Calculated properties

One HF molecule in GeS$_{2}$ glass (at one cell's bottleneck, centred 2.71 Å from the nearest atom of the undisturbed glass, closest contact H to S 2.42 Å) was studied in r2SCAN+rVV10 (remark: not checked against measurements; a learned potential made the glass), where its permeation activation energy E$_{P}$ (maximum along the most favorable pathway through the glass, measured from the free gas) equals -0.13 eV, its percolation barrier for diffusion through the glass, measured from the deepest site equals 0.33 eV and its ΔE$_{ZPE}$ for the barrier to permeation equals 0.03 eV.
Within DFT (PBEsol), the band of the Si-H stretch of SiH bonded to three Si (3 modes per cell) beside the reacting site before the step SiHCl3(g) → SiHCl2* + Cl* (at two bonded surface atoms (bare Si and bare Si)) on (110)-oriented silicon with hydrogen surface termination outside the reaction site (1.3 nm² cell) (remark: not checked against measurements; rough, from few k-points) is found to have an in-plane infrared intensity I$_{x}$ + I$_{y}$ per cell of 190 km/mol.
O on N's site with added H near the interface of Si3N4 on the polar faces of GaN (6.0 Å into the GaN from interface 2, the N face, (000-1), of GaN against Si3N4) was studied in HISS (remark: one site in one model; not checked against measurements), where its ΔE(passivation) with H$_{2}$ molecules as the source or sink of atoms, for ε$_{F}$ at midgap in GaN (negative values exothermic) equals 0.45 eV.
An O atom (bonded to 3 In; 3.49 Å from the defect) at interstitial H (charge +1; as a hydroxyl; nearest metals In at 2.7 Å, In at 2.7 Å, In at 2.7 Å, In at 3.2 Å and In at 3.8 Å) in In$_{2}$O$_{3}$ in the amorphous phase was studied in LAK on r2SCAN geometries (remark: such values missed their lab check; a learned potential made the glass; the structure isn't a minimum in HSE06), where its ¹⁷O quadrupolar coupling constant C_Q equals 5.90 MHz.
The recoil ejection of N from the surface of OH/H$_{2}$O (3:1) on AlN(0001), one ligand per top Al atom (kick along the outward normal to the N atom, which has 4 N-Al bonds to the surface and lies 2.87 Å below the highest atom, 1.00 nm² cell at 0 K) was studied in HSE06 on r2SCAN geometries (remark: not checked against measurements), where its energy to remove a neutral N atom to infinity without relaxation equals 11.29 eV.
(0001) cleavage of hexagonal beryllium monoxide (space group P6$_{3}$mc, No. 186) (wurtzite structure) was studied in r2SCAN meta-GGA (remark: this method missed its lab check; may depend on the slab's thickness; leaves out plastic flow and lattice trapping), where its ideal brittle (Griffith) fracture toughness under mode I loading equals 1.37 MPa m^0.5.
Within rev-vdW-DF2, the surface step Cu(CF$_{3}$C(O)CC(CF$_{3}$)O)* → Cu* + CF$_{3}$C(O)CC(CF$_{3}$)O* on the Al/Cu-terminated η2-CuAl(001) surface (axes b < c < a) (remark: this method puts whole depositions too far uphill) is found to have a Δ$_{r}$E for separately adsorbed species of -0.21 eV.
An O atom (neighbours Zn at 1.95 Å (which has 4 O), Zn at 1.96 Å (4 O), In at 2.10 Å (3 O), In at 2.51 Å (5 O); 2.86 Å from the defect) at an O vacancy (charge 0; the missing O was bonded to 1 In and 2 Zn; nearest metals In at 1.2 Å, Zn at 1.8 Å, Zn at 1.8 Å, In at 3.4 Å and Zn at 3.5 Å) in amorphous In-Zn oxide (In:Zn = 1:1) (1 eV broadening, energy scale calibrated to ZnO's measured peak) was studied in r2SCAN with a full core hole (remark: such values missed their lab check; a learned potential made the glass), where its O K-edge XAS peak position (5th of 5 peaks) equals 546.9 eV.
AlN (wurtzite), Zn content 16.7% and Hf content 16.7% of cation sites ((0001) film at -3% biaxial strain, one quasi-random Al32Zn8Hf8N48 cell, uniform polarization reversal through the layered hexagonal structure) was studied in r2SCAN+rVV10 (remark: not checked against measurements), where its ΔE$_{sw}$ (switching barrier) equals 522.0 meV per formula unit, its energy of the switched state relative to the initial state, with the dopant sites unchanged equals -8.1 meV per formula unit and its ½ΔP on switching, c-axis component equals 137.4 μC/cm².
Within HSE06 on r2SCAN geometries, an O atom (bonded to 1 In and 2 Ga; 3.40 Å from the defect) at interstitial H (charge +1; as a hydroxyl; nearest metals In at 2.5 Å, In at 2.6 Å, In at 2.7 Å, Ga at 2.8 Å and Ga at 2.8 Å) in amorphous In-Ga-O with In:Ga = 1:1 (remark: such values missed their lab check; a learned potential made the glass; includes a lasting rearrangement of the glass) is found to have a ¹⁷O quadrupolar coupling constant C_Q of 4.40 MHz.
interstitial H near the interface of amorphous ZrO2 on amorphous Al2O3 (0.3 Å into the amorphous Al2O3 from interface 2, bonded to 1 O at charge +1, bonded to 2 Zr at charge -1) was studied in TASK (remark: one site in one model; its depth differs with its charge; the same calculation in HSE06 missed its lab check), where its (+1/-1) charge transition level above the a-ZrO$_{2}$ VBM equals 3.11 eV.
The complex formed by aluminum substituting for silicon and aluminum substituting for silicon (Al$_{\mathrm{Si}}$–Al$_{\mathrm{Si}}$) in 4H-carborundum (4H polytype, charge 0, spin 1, on the quasi-cubic site of Si and the quasi-cubic site of Si, about Cs symmetry, nucleus: Si with 4 C at 1.84 to 1.89 Å, 1.84 Å from the atom with the most spin) was studied in r2SCAN on HSE06 geometries (remark: the ground state is unsure; probably depends on the cell's size; the isotropic part lacks core polarization), where its ²⁹Si a$_{iso}$ equals 12.0 MHz and its anisotropic HF interaction constant b for ²⁹Si (defined by A∥ = a + 2b) equals -0.64 MHz.
Within r2SCAN molecular dynamics, the recoil ejection of WH from the surface of surface obtained by adding 1.2 H atoms per nm² to bare W(110) (kick along the outward normal to the group WH as a whole with ligands that it shared with its neighbours, which has 10 W-W and 2 H-W bonds to the surface and whose W lies 1.10 Å below the highest atom, 0.85 nm² cell at 0 K, one trajectory after a recoil of 10.74 eV, the departing fragment being the kicked atoms with any ligands that hung on them, less any that have broken away) is found to have a maximum backward pull on the departing fragment of 3.91 eV/Å and an elevation gain of the outgoing fragment where the pull-back force peaks of 1.75 Å.
Within optB88-vdW//rev-vdW-DF2, the reaction (CH3)3CNH2* → CH3C(CH2)(CH3)NH2* + H* on Rh(111) precovered with 1.9 (MeCp) per nm² (1.57 nm² cell) (remark: the same calculation in rev-vdW-DF2 missed its lab check on clean surfaces' barriers; the clean surface's cell may differ in width) is found to have a transition-state energy relative to that on the clean surface, both referenced to the gas phase of 0.33 eV.
The step edge parallel to [1$\bar{1}$2] between (110) terraces of cubic iridium (space group Fm$\bar{3}$m, No. 225) (unreconstructed, one layer high, from the vicinal (13 11 -1) surface with terraces 13.3 Å wide) was studied in DFT (PBEsol) (remark: rough, as it depends on the slab's thickness; such dipoles came out smaller than the few measured ones), where its electric dipole moment of one repeat length of step (positive for work function change ΔΦ < 0) equals -0.008 D.
Within HSE06 hybrid DFT, germanium substituting for zinc (Ge$_{\mathrm{Zn}}$) in sphalerite zinc monoselenide (in its lowest form at each charge) (remark: not checked against measurements) is found to have a one third of the trace of the isotropic elastic dipole tensor, Tr(P)/3, in the 0 charge state (positive if the defect expands the lattice) of 6.1 eV.
Within LAK on r2SCAN geometries, a Zn atom (with a share of the trapped electrons; neighbours O at 1.88, 1.91 and 1.94 Å; nearest metal Zn at 2.80 Å; 2.42 Å from the defect) at an O vacancy (charge 0; the missing O was bonded to 2 In and 2 Zn; nearest metals Zn at 1.8 Å, In at 2.2 Å, In at 2.2 Å, Zn at 2.4 Å and Zn at 3.1 Å) in amorphous In-Zn-O with In:Zn = 1:3 (remark: such values missed their lab check; a learned potential made the glass; it may ionize in a larger cell) is found to have a ⁶⁷Zn NQCC (C_Q) of 45.9 MHz and an asymmetry parameter of the nuclear quadrupole interaction of 0.45.
Within HSE06 hybrid DFT, the titanium interstitial (Ti$_{\mathrm{i}}$) in cubic Al$_{3}$InAs$_{4}$ (space group P$\bar{4}$3m, No. 215) (an ordered alloy) (remark: a lower state may be missing; less sure for a partly filled d or f shell; a charge may not be stable; this method missed its lab check) is found to have a triple donor level (3+/2+) above E$_{v}$ of 0.04 eV and a triple donor level (3+/2+) below E$_{c}$ of 2.11 eV.
Within CCSD(T) with measured sublimation enthalpies and rev-vdW-DF2's formation energy of the solid, the reaction 4 Ru(Me-amd)2(CO)2(g) + 3 SiCl4(g) + 10 H2(g) → Ru4Si3(s) + 8 CH3NCCH2(g) + 4 C2H4(g) + 8 CO(g) + 12 HCl(g) + 8 NH3(g) (Me-amd: N,N'-dimethylacetamidinate) is found to have a reaction enthalpy at 298 K of 20.76 eV.
Within r2SCAN meta-GGA, substitutional silicon (Si_Al) near the interface in an amorphous Al$_{2}$O$_{3}$-on-SiO$_{2}$ stack, both layers amorphous (0.1 Å into the amorphous Al2O3 from interface 2, at a site bonded to 4 O, Fermi level at the VBM of amorphous Al2O3, against Si and fcc Al) (remark: one site in one model; includes a wider rearrangement of the stack; not converged with the cell's size; not checked against measurements) is found to have an E$_{f}$ (q = -1) of 5.72 eV.
Within LAK on r2SCAN geometries, an O atom (bonded to 2 In and 1 Ga; to 2 In and 2 Ga without the defect; 3.78 Å from the defect) at interstitial H (charge -1; as H on metal; nearest metals In at 1.8 Å, In at 3.0 Å, Ga at 3.1 Å, Ga at 3.2 Å and Ga at 3.2 Å) in In-Ga-Zn oxide (amorphous, 1:4:1 metal atomic ratio) (remark: such values missed their lab check; a learned potential made the glass; usually not the lowest form at this charge; includes a lasting rearrangement of the glass; the sign means little, as η is near 1) is found to have a ¹⁷O quadrupolar coupling constant C_Q of -2.78 MHz.
SiH$_{2}$Cl$_{2}$ on the P-dimer-terminated InP(100)-(2×2) surface with one H on each dimer (coverage 0.72 per nm², reacted: split into SiH2Cl (on P) and Cl (on In), 1 Si-Cl bond opened) was studied in RPBE-D3//r2SCAN+rVV10 (remark: not checked against measurements; other products may be lower), where its reactive chemisorption energy, gas-phase reference (negative = exothermic) equals -0.58 eV.
a metal-ferroelectric-metal stack of (111)-oriented Pca2_1 Hf$_{0.5}$Zr$_{0.5}$O$_{2}$ and Pt(111) electrodes at zero bias (6 cation planes thick, ordered alloy, fcc Pt strained to fit the film, abrupt single-domain model, polarization counted from cubic fluorite, with 1/2 H added for each outermost cation at its top interface, polarized away from the top interface, at the interface that the polarization points away from) was studied in r2SCAN+rVV10 (remark: not checked against measurements), where its height of the first electrode layer above the film's outermost cations equals 3.23 Å, its buckling of the first electrode layer equals 0.17 Å, its Bader charge summed over the near half of the electrode, per interface area equals -0.26 e/nm², its average net charge on the film's outermost hydrogen atoms from Bader analysis equals 0.24 e, its average net charge on the film's outermost oxygen atoms from Bader analysis equals -1.25 e and its maximum protrusion of film hydrogen beyond the film's outermost cations equals 1.73 Å.
Within PBE0-D3(BJ)//ωB97X-D3(BJ), the gas-phase dissociative ionization e⁻ + Mg(SiMe3)Cl → MgCl⁺ + SiMe3 + 2 e⁻ (remark: not checked against measurements) is found to have a reaction threshold energy from thermochemistry at 0 K of 10.14 eV.